Within r2SCAN+rVV10, the reaction Cu(hfac)2 → C10HCuF12O4* + H* (by C-H scission; Cu(hfac)2 = bis(hexafluoroacetylacetonato)copper) at a full inhibitor layer of (dimethylamino)trimethylsilane (bound by SiMe3(NMe2) → SiC5H14N* + ½ H2; 1.9 per nm²) on bare Ru(0001) (1.57 nm² cell) (remark: not checked against measurements; an unconfirmed saddle; the inhibitors move aside, over an unknown barrier) is found to have an E$_{TS}$ − E(separated reactants) of -0.40 eV and a change in transition-state energy due to the inhibitor (inhibited − uninhibited, most favorable site on each) of 3.57 eV.
Within r2SCAN+rVV10, an inhibitor layer of aniline (bound by aniline → C6H6N* + H*) on clean CoSi$_2$(111) surface with Si-Co-Si trilayer termination (1.10 nm² of surface per supercell) (remark: this method missed its lab check on layers' densities and losses) is found to have a mean reaction energy of the molecules added between 0 and 0.9 per nm² of -1.84 eV.